Computed values

With HISS, we obtain for a nitrogen dangling bond with two Al neighbours and one Ga neighbour plus an added H atom, near the interface of Si3N4 grown on the polar faces of Al0.25Ga0.75N (1.0 Å into the Al0.25Ga0.75N from interface 2, the N face, (000-1), of Al0.25Ga0.75N against Si3N4) (remark: one site in one model; shallow levels aren't counted; a lower structure may be missing) a sole stable charge state within the Al0.25Ga0.75N band gap of 0.00 e.